[ωB97M-V/SMD//B3LYP-D4] aqueous cleavage of the Si-O bond of Si(OH)3-OCH3 (a cluster model of deposited SiO2) by water, associative mechanism in pure water, 3 extra explicit H2O, alternative to the lowest-energy path found (remark: this method missed its lab check): ΔG‡ at 25 °C (maximum rise in G from the reactants or any prior minimum) = 90.5 kJ mol⁻¹
[ωB97M-V/C-PCM//B3LYP-D4] Si-Si bond-breaking attack of HF2⁻(aq) on the SiH2(OH)-Si(OH)3 cluster model of silicon, explicit solvation by 3 further H2O, 1 mol dm⁻³ etchant, by an associative mechanism (remark: this method missed its lab check; B3LYP-D4 and ωB97M-V disagree, so the saddle may be misplaced): ΔG‡ at 25 °C (maximum rise in G from the reactants or any prior minimum) = 73.3 kJ mol⁻¹, log₁₀(k_TST/s⁻¹) per bond (25 °C, [etchant] = 1 M) = -0.1